Within DFT-r2SCAN, the (010) facet of monoclinic CdSnO3 (space group P2_1/m) (thickness t = 11.4 Å) is found to have an EA of 4.82 eV. Within DFT-HSE06, a Va(Te) (q = 0) center (site 3 of 4) in a sheet of ReTe2 (supercell of 36 atoms) is found to have an EA of 3.66 eV. Within DFT (LDA), the (010) facet of orthorhombic CdS (space group Pmmn) (thickness t = 12.7 Å) is found to have an EA of 4.76 eV. Experiment gives CdS (P63mc) an electron affinity of 4.5 eV (n-type). A neutral Cl vacancy in a sheet of CoCl3 (32-atom cell) was studied in DFT-r2SCAN (remark: doubtful), where its EA equals 6.77 eV. Within DFT-HSE06, the (001) facet of monoclinic CaGeO3 (space group C2/c) (thickness t = 5.4 Å) is found to have an EA of 2.21 eV. Within DFT-PBEsol, the (110) facet of orthorhombic Ag2SnTe3 (space group Cmc2_1) (thickness t = 6.7 Å) is found to have an EA of 4.49 eV. A sheet of GaCl (space group C2/m) (3 layers) was studied in rVV10, where its EA equals 4.78 eV. Within DFT-r2SCAN, the (001) surface of RaAg2SiSe4 (space group I222) (8.4 Å film) is found to have an EA of 3.33 eV. Within DFT-HSE06, the (100) facet of monoclinic Ba2Si3O8 (space group P2_1/c) (thickness t = 12.4 Å) is found to have an EA of 1.11 eV. Within DFT-PBEsol, the (100) facet of orthorhombic RbO4Br (space group Pnma) (thickness t = 14.1 Å) is found to have an EA of 3.66 eV. Within TASK, the (10-10) surface of KRhSe2 (space group P-3m1) (6.6 Å film) is found to have an EA of 3.62 eV. Within HISS+SOC, the (010) facet of monoclinic PbGe2F6 (space group C2/m) (thickness t = 10.4 Å) is found to have an EA of 2.21 eV. Within LAK, the (110) facet of α-cristobalite AlPO4 (thickness t = 5.1 Å) is found to have an EA of 2.30 eV. Within DFT-HSE06, a (010) surface slab of BiSb3Te6 (roughly 8 angstroms thick, using the ordered phase's crystallographic axes, outermost tellurium atoms replaced by sulfur) is found to have an EA of 4.23 eV. The (010) facet of orthorhombic Cd3Se2Te (space group Imm2) (thickness t = 19.8 Å) was studied in EV93, where its EA equals 3.78 eV. Within HISS, the (100) facet of orthorhombic PbHg4Se5 (space group Imm2) (thickness t = 4.4 Å) is found to have an EA of 3.67 eV. Within DFT-r2SCAN, the (001) surface of Na5InS4 (space group P21/m) (15.6 Å film) is found to have an EA of 1.61 eV. The (101) surface of MgB2S4 (space group I4/m) (12.3 Å film) was studied in PBEsol+D3(BJ), where its EA equals 3.78 eV. Within DFT-PBEsol, the (010) facet of orthorhombic Ag2ClBr (space group Fmm2) (thickness t = 17.7 Å) is found to have an EA of 4.59 eV. The (100) surface of Cd5Se3Te2 (space group I-4m2) (6.6 Å film) was studied in DFT-PBEsol, where its EA equals 4.09 eV. Within N12-SX, the (11-20) facet of rhombohedral BeCd4SSe4 (space group R3m) (thickness t = 8.2 Å) is found to have an EA of 3.67 eV. Within DFT-r2SCAN, the (110) facet of monoclinic Gd2Ge2O7 (space group C2/m) (thickness t = 16.6 Å) is found to have an EA of 2.58 eV. Within DFT-HSE06, the (100) facet of orthorhombic RhGeTe (space group Pbca) (thickness t = 9.5 Å) is found to have an EA of 4.70 eV. Within DFT-r2SCAN, the (100) facet of tetragonal CdZnS2 (space group P-4m2) (thickness t = 5.9 Å) is found to have an EA of 3.73 eV.